DFT results

SrCoGa6 (space group P4/mmm) was studied in r2SCAN, where its volume equals 18.2 A^3/atom.

Within r2SCAN, interstitial H in Sc3Ni2Zn (space group Fd-3m) is found to have an E_bind (single H interstitial) of 1.06 eV, a volume change on inserting one H atom of -0.1 Å3 and a Δμ_tot of the cell upon incorporation of a single H atom of 0.00 Bohr magnetons.

K2Ba(VO)2(P2O7)2 (space group Cm) was studied in r2SCAN+U (remark: the magnetic order is undecided), where its net spin moment equals 0.00 μB per atom.

Within r2SCAN, Hf2NbCo3 (space group R-3m) is found to have a formation energy from the elements of -0.18 eV atom⁻¹.

Rb2BeSiTe2Se2 (space group Fdd2) was studied in r2SCAN+rVV10, where its net spin moment equals 0.00 μB per atom.

Within r2SCAN, LaAs3O9 (space group C2221) is found to have a formation energy from the elements of -1.82 eV atom⁻¹.

a (0 1 0)-oriented ErLuNi surface (space group Pnma) (spin-paired calculation) was studied in r2SCAN, where its surface energy σ equals 1.22 J m-2.

A hydrogen interstitial (H_i) in Ga11AlO18 (space group P3) was studied in the study of a defect in DD-RSH-CAM (with r2SCAN's lattice and size correction), where its DD-RSH-CAM donor transition level below the conduction band minimum equals 0.17 eV, its E_A − E_VBM of the defect (DD-RSH-CAM) equals 6.00 eV, its DD-RSH-CAM depth of the defect's deepest level from the nearer band edge equals 0.17 eV and its DD-RSH-CAM defect formation energy of the +1 hydrogen interstitial at the valence band edge (relative to gaseous H2) equals -3.09 eV.

Ag2Ga3AlO6(OH)2 (space group Pm) was studied in r2SCAN, where its bulk modulus B equals 140 GPa.

Within r2SCAN, Ba2Cu3Si (space group P6/mmm) is found to have a volume of 25.1 A^3/atom.

Within r2SCAN, TlSr2Cr2OsO12 (space group C2/c) is found to have a Wulff-averaged surface energy of 0.24 J m-2, a percentage of total facet area from the dominant form in the equilibrium morphology of 59 %, a Wulff shape flatness of 2.8 and a formation energy ΔE_f for a 5 nm crystallite of -1.978 eV atom⁻¹.

Within r2SCAN+rVV10, InGe15Te31I (space group P1) (spin-paired calculation) is found to have a formation energy from the elements of -0.04 eV atom⁻¹.

Nd2HfBO2N3 (space group Pnma) was studied in TASK (remark: 4f levels left out), where its calculated difference between the minimum direct gap and the fundamental gap with the TASK functional equals 0.19 eV.

Within HSE06, Sr15Ti16SnO48 (space group Fmm2) is found to have a formation energy from the elements of -3.21 eV atom⁻¹.

Mg13InTe7Se7 (space group R3) was studied in HSEsol, where its calculated VBM–CBM gap equals 0.93 eV.

ScAl3O6 (space group Pna21) was studied in HSE06, where its calculated smallest valence-to-conduction band separation at the same k-point equals 6.93 eV.

potassium tin trichloride (space group P212121) was studied in r2SCAN+rVV10, where its energy gain upon hole self-trapping equals 0.85 eV and its hole polaron level above the VBM equals 2.19 eV.

Within PBEsol, ScTiC (space group F-43m) is found to have a bulk modulus B of 111 GPa.

Within the study of a defect (r2SCAN, against HSE06's band edges), interstitial Au in CaZnO2 (space group R-3m) is found to have a defect formation enthalpy at mid-gap E_F under the growth conditions most favourable to the defect of 4.15 eV and an interstitial incorporation energy of gold from its elemental phase, with the Fermi level at the centre of the band gap of 4.15 eV.

a (3 2 1)-oriented Sr4Zn4Ge19 surface (space group I-43m) was studied in r2SCAN (remark: may be polar), where its surface energy σ equals 0.85 J m-2.

a (0001)-oriented Mg2CdB30C6N24 surface (space group P-3) was studied in r2SCAN, where its surface energy σ equals 0.06 J m-2.

Within r2SCAN+rVV10, against HSE06's band edges, a potassium substitutional on barium (KBa) in Na9Ba10AgTe10F10 (space group P-4) is found to have a dopant acceptor ionisation energy from the valence-band edge of 0.60 eV and a deepest defect energy level (above the VBM or below the CBM, whichever is closer) of 0.60 eV.

Within r2SCAN+U, Cu6PtO8 (space group Immm) is found to have a net spin moment of 0.00 μB per atom.

Ca2Zn2ThSi3O12 (space group I41/acd) was studied in r2SCAN, where its volume equals 11.4 A^3/atom.

NiGe2O6 (space group Pnma) was studied in r2SCAN, where its modulus of rigidity (G) equals 102 GPa and its Young's modulus equals 266 GPa.

Within r2SCAN+U, Mn2SnO6 (space group Pnma) is found to have a mass density of 5.38 g/cm3 and an energy above the convex hull of competing phases of 78 meV/atom.

KNaCuNbOTe3 (space group P21/c) was studied in r2SCAN, where its volume equals 32.2 A^3/atom.

BaIrSn3 (space group I4mm) was studied in r2SCAN, where its calculated VBM–CBM gap equals 0.00 eV.

MgGe2Te3 (space group P-3m1) was studied in HSE06 with spin-orbit coupling, where its calculated VBM–CBM gap equals 0.50 eV.

a (1 1 0)-oriented Sc3AsS3 surface (space group Pm-3m) was studied in r2SCAN, where its valence band maximum below the vacuum level equals 4.78 eV.

Within r2SCAN, sodium metazirconate (space group Fddd) is found to have an E_ST (electron) of 0.65 eV, an electron polaron level depth (E_CBM − ε_pol) of 1.89 eV and an E_CBM − E_level for an electron self-trapped on zirconium of 1.89 eV.

Within r2SCAN+U, a (0 1 3)-oriented Th2S3-type titanium sesquioxide surface is found to have an adsorption energy of NH3 at a cation site of -1.05 eV.